{"formula": "adsorbed WCl5 on amorphous InGaZnO4 at an OH coverage of 6.9 groups per nm²", "case": "molecularly adsorbed at 0.86 per nm²", "xc": "r2SCAN+rVV10", "remark": "one small patch, and a learned potential made the glass; the surface is metastable, as it has a lower form; a bond of the surface opens", "shortest bond from adsorbate Cl to surface In [Å]": 2.53, "shortest bond from adsorbate W to surface O [Å]": 1.78, "shortest hydrogen bond (O-H···Cl, from the surface's H to the acceptor) [Å]": 2.27, "largest change in W-Cl bond length on adsorption [Å]": 0.291}